Computed values

scandium cobalt iridium arsenide (Sc16Co24Ir7As) (C2/m, No. 12) by DFT-r2SCAN => compression modulus 153 GPa
iron zirconium fluoride (FeZrF6) (P-1, No. 2) by r2SCAN+U => ΔHf -3.5 eV per atom
Ag4Ga3Cr(SO4)8 (C2/m, No. 12) by r2SCANh (remark: the magnetic order is undecided) => max. atomic moment 2.42 Bohr magnetons, Js 0.06 T
strontium neodymium oxide (SrNd2O4) (Pnma, No. 62) by DFT-r2SCAN (remark: 4f moments left out) => net magnetization 0.0 μB/atom
TmP5 (thulium pentaphosphide) (P21/m, No. 11) by r2SCAN+rVV10 (remark: 4f levels left out) => theoretical band gap 0.3 eV
n = 3 Ruddlesden–Popper Sr4Ti3O10, F interstitial (F_i) by r2SCAN, against HSE06's band edges => donor level below the CBM 2.20 eV, acceptor charge transition level referenced to the VBM 1.16 eV, deepest defect energy level (above the VBM or below the CBM, whichever is closer) 1.16 eV
Ge3As2Te6 (R-3m, No. 166) by G0W0@r2SCAN => bandgap calculated with G0W0 0.28 eV
MnP-type nickel monosilicide (Pnma, No. 62) by DFT-r2SCAN => elongation of the crystal's equilibrium form 1.08, flatness of the Wulff polyhedron 1.08, relative area of the most exposed facet family in the Wulff construction 25 %, ⟨γ⟩_Wulff 1.853 J/m², 5 nm particle formation energy -0.303 eV per atom, particle sphericity from the Wulff construction 0.96
scandium manganese silicide (Sc4Mn4Si7) (I4/mmm, No. 139), (110) facet by DFT-r2SCAN => surface energy σ 1.9 J/m²
sodium thulium molybdenum oxide (NaTmMo2O8) (P4/nnc, No. 126) by DFT-r2SCAN (remark: 4f moments left out) => net magnetization 0.0 μB/atom
intermetallic Ca2Cu3 (Cmcm, No. 63) by DFT-r2SCAN => shear modulus 21 GPa, Young's modulus E 55 GPa
ZnCo7B16O32 (C2) by r2SCAN+U => volume per atom 8 Å^3/atom
Zr3ON (R-3, No. 148), (11-23) facet by DFT-r2SCAN => electron work function 3.6 eV
hafnium tantalum carbide (HfTaC2) (Pmmn, No. 59), spin-unpolarized by DFT-r2SCAN => mass density 13.57 g cm⁻³, cohesive energy Ec 8.10 eV per atom, electronic density of states at the Fermi level N(EF) 0.486 per eV per atom [experiment: Ta0.5Hf0.5C (alloy, rock salt, Fm-3m): density 13.6 g/cm³ (X-ray diffraction)]
gold bismuth antimonide (AuBiSb) (C2, No. 5) by r2SCAN+rVV10 => mass density 10.33 g cm⁻³, energy above the convex hull of competing phases 53 meV/atom, cohesive energy Ec 3.03 eV per atom, electronic density of states at the Fermi level N(EF) 0.32 per eV per atom
Ni3GaGe2 (P6/mmm), (0001) surface, no spin by DFT-r2SCAN => surface energy σ 1.4 J/m²